DFT results

| crystal | symmetry | system | functional | result |
|---|---|---|---|---|
| CdGeTeO$_6$ (0001) surface | P312 | - | r²SCAN | surface energy σ 0.9 J/m^2 |
| ordered Ta$_{0.25}$Nb$_{0.75}$BO$_4$ | P$\bar{4}$m2 | temperature: 300 | r²SCAN | κ$_L$,c(300 K) from DFT (r2SCAN) + phonon BTE 39.10 W/m-K |